Calculations on the recoil ejection of CH3 from the surface of α-cristobalite SiO2(101) with 2.4 OSiMe3 and 2.4 OH per nm² (CH3 launched as a whole with 5.055 eV along the outward normal, its C having 1 bond to surface Si and lying 1.00 Å below the outermost atom, 1.63 nm² surface cell, T = 0 K, single trajectory) with r2SCAN molecular dynamics yield a sphere-integrated magnetic moment on the CH3 fragment after 6.68 fs of 0.00 μ_B, a sphere-integrated magnetic moment on the CH3 fragment after 14.52 fs of 0.00 μ_B, a sphere-integrated magnetic moment on the CH3 fragment after 24.44 fs of 0.00 μ_B, a sphere-integrated magnetic moment on the CH3 fragment after 39.26 fs of 0.37 μ_B, a sphere-integrated magnetic moment on the CH3 fragment after 58.76 fs of 0.43 μ_B and a sphere-integrated magnetic moment on the CH3 fragment after 82.76 fs of 0.45 μ_B.